With spin-polarized r2SCAN+rVV10 on geometries relaxed without spin, we obtain for the Pt(111)/wz-Al₀.₆₇Sc₀.₃₃N(0001)/Pt(111) heterostructure under short-circuit conditions (8 cation planes thick, ordered alloy with zigzag chains of the rarer cation, fcc Pt strained to fit the film, abrupt single-domain model, with 1/3 N removed for each outermost cation at its top interface, polarized away from the top interface) (remark: not checked against measurements; includes any change in the interface's reconstruction) an energy change from the stoichiometric interface (relative to N2 at 0 K, uncorrected) of 1.31 eV per N removed. With PBEsol with a finer k-mesh on r2SCAN+rVV10 geometries, we obtain for a wurtzite-phase Al₀.₆₇Sc₀.₃₃N (0001) layer between two grounded Ti-terminated TiN (111) contacts (8 cation planes thick, ordered alloy with zigzag chains of the rarer cation, rock-salt TiN strained to fit the film, abrupt single-domain model, with 1/3 N removed for each outermost cation at its top interface, polarized toward the top interface) (remark: not checked against measurements; the electrode is strained by up to 5.6%; includes any change in the interface's reconstruction) an energy change from the stoichiometric interface (relative to N2 at 0 K, uncorrected) of 3.03 eV per N removed.